Simulation summary

trigonal Ti2Pt3S4Se6 (P3m1) / rev-vdW-DF2 / mean atomic volume 20.5 Å3/atom
Ti2FeCoNi2GaAl (Pmm2) / PBEsol / mean atomic volume 12.1 Å3/atom
Ag2CrO2 (P-3m1), spins parallel / r2SCAN / mean atomic volume 13.1 Å3/atom
CS2 (P42/mnm) / PBEsol+D3 / mean atomic volume 24.6 Å3/atom